compound & symmetry & case & functional & remark & result \\
\hline
low quartz (SiO$_{2}$) & - & Si-site Zr adjacent to an interstitial H atom, charge -1, C1 symmetry, local vibrational mode: the 2nd highest of 4 & r²SCAN & - & mode frequency (harmonic) 1386 1/cm; ω$_{harm}$ (72-site cell, 1 k-point) 1424 1/cm \\
intermediate of the gas-phase ligand exchange Pt(MeCp)(CH3)3 + AlCl3 → Pt(CH3)3Cl + Al(MeCp)Cl2 & - & singlet, both breaking and forming bonds present & ωB97X-D3(BJ) & - & r(Pt–C) of the scissile bond 2.58 Å; Mayer bond order for the platinum–carbon bond that undergoes cleavage in the reaction 0.44; r(Al–Cl) of the scissile bond 2.19 Å; Mayer bond order for the aluminum–chlorine bond that undergoes cleavage in the reaction 0.92; distance between the Pt and Cl atoms that become bonded in the reaction 2.54 Å; Mayer bond order of the new Pt–Cl bond made by the reaction 0.28 \\
monoclinic ZrO$_{2}$ & P2$_{1}$/c, No. 14 & interstitial Pd atom & r2SCAN with HSE06 band edges & a lower state may be missing & zero-phonon transition energy for hole capture by the q = 0 defect 2.98 eV; E$_{rel}$ (h⁺ capture at q = 0) 1.38 eV; mean energy of the phonons coupled to hole capture by a centre of charge 0 40 meV; classical NMP hole-capture barrier (initial charge state 0) 0.47 eV; full width at half maximum of the emission band at 300 K for hole capture at charge 0 0.69 eV \\
V_O with NH added, near the amorphous Al$_{2}$O$_{3}$/amorphous InGaZnO$_{4}$ interface & - & distance from interface 2 into the amorphous InGaZnO$_{4}$: 0.7 Å & r²SCAN & one site in one model; a metastable level in HSE06; the glass itself may hold the carrier; the passivant doesn't stay bonded at the defect; includes a wider rearrangement of the stack; the same calculation in HSE06 missed its lab check & thermodynamic transition level ε(+2/+1) relative to the valence band maximum of amorphous InGaZnO$_{4}$ 0.91 eV \\
F-terminated Si(100)-(2×1) (one F per dimer atom) & - & etch step (*Si)2(*SiF)SiF + CF2(g) → (*Si)2SiF-CF2-*SiF (CF2 inserting into the Si-Si dimer bond), simulation cell of 1.18 nm² & transition-state theory on rev-vdW-DF2//r2SCAN+rVV10 & r2SCAN+rVV10 missed its lab check on barriers; a barrierless path may exist & log10 of the forward rate per vacant site (s⁻¹) from the gas at a reactant partial pressure of 1 Torr and 25 °C 1.9; log10 of the forward rate per vacant site (s⁻¹) from the gas at a reactant partial pressure of 1 Torr and 250 °C 1.8; log10 of the forward rate per vacant site (s⁻¹) from the gas at a reactant partial pressure of 1 Torr and 600 °C 2.0; log10 of the rate constant in s⁻¹ for reaction from the adsorbed state at 25 °C 9.0; log10 of the rate constant in s⁻¹ for reaction from the adsorbed state at 250 °C 10.4; log10 of the rate constant in s⁻¹ for reaction from the adsorbed state at 600 °C 11.2 \\
clean Si(001)-(2×1) capped with a single atomic layer of Ge & - & reaction S (adatom) + Ge (top layer) → S (top layer) + Ge (adatom) (an adatom's exchange into the top layer), A = 2.36 nm² per surface cell & rev-vdW-DF2//r2SCAN+rVV10 & not checked against measurements & reaction energy -0.67 eV \\
product complex of the gas-phase reaction MoH2Cp2 + Si(OSiH3)3 → MoHCp2 + SiH(OSiH3)3 & - & doublet; second reactant: a molecular model of an E′ centre, which is a threefold Si with an unpaired electron; surface modeled: silica & ωB97X-D3(BJ) & - & entropy relative to the separated reactants at 298 K and 1 bar -173.8 J/(mol K); Hirshfeld charge of the first reactant fragment 0.01 e; total spin population on the atoms of the first reactant 1.00 \\
free-standing HfO$_{2}$ slab (parent phase: tetragonal P42/nmc, orientation: (110), cation layers: 6) & - & indices based on a 3.6 × 3.6 × 5.2 Å unit cell, 1×2 supercell, no adsorbates, symmetry imposed & r2SCAN on r2SCAN+rVV10 geometries & not checked against measurements & parent-crystal ΔE vs. bulk monoclinic (P21/c) 147.5 meV per cation \\
Al$_{3}$Lu & Pm$\bar{3}$m, No. 221 & interstitial N atom & GGA-PBEsol & not checked against measurements & E$_{f}$ − E$_{f}$,min for N sites, Al-rich limit bounded by zero native defect formation energy 0.12 eV; E$_{f}$ − E$_{f}$,min for N sites, Lu-rich limit bounded by zero native defect formation energy 0.00 eV; relative formation energy of N (most stable site = 0) at chemical potentials midway between the two limits 0.00 eV \\
the first transition state in the aqueous cleavage of the Si-N bond of Si(OH)3-NHBH2 (a cluster model of SiBN) by acid hydrolysis with H3O⁺ & - & 3 further explicit waters, etchant at 1 mol/L, associative path; at this point: Si-O forms & B3LYP-D4/C-PCM & - & silicon–nitrogen separation along the bond to the leaving group 1.853 Å; abs(ν$_{imag}$) 98 1/cm; Si-O distance (forming bond) 2.896 Å; angle between the incoming and leaving groups at the reaction center 170 ° \\
amorphous multicomponent oxide with In, Ga and Zn cations in a mole ratio of 10:1:1 & - & In atom (with a share of the trapped electrons; neighbours O at 2.14, 2.14, 2.15 and 2.16 Å; nearest metal In at 3.13 Å; 1.84 Å from the defect) at an O vacancy (charge 0; the missing O was bonded to 3 In; nearest metals In at 1.8 Å, In at 2.3 Å, In at 2.3 Å, In at 3.1 Å and In at 3.6 Å) & r²SCAN & not checked against measurements; a learned potential made the glass; it may ionize in a larger cell; with the core hole its sign may differ & In 1s binding energy shift in the initial-state approximation, relative to the In mean in the pristine film 0.28 eV; In 1s binding energy shift in the initial-state approximation, relative to the same atom without the defect 0.24 eV \\
Mo-doped (21$\bar{3}$1) twin boundary in hcp Ru & - & substituted for Ru, areal solute concentration 1.07 atoms/nm² & PBEsol + Landauer transport & the same calculation in r2SCAN missed its lab check on pure metals' clean boundaries; may not be converged & change in specific resistance relative to the clean grain boundary 0.017 fΩ m²; RA product 0.784 fΩ m²; mean electron reflection probability 54.2 %; ballistic Landauer conductance per unit area 0.6916 ×10¹⁵ S/m² \\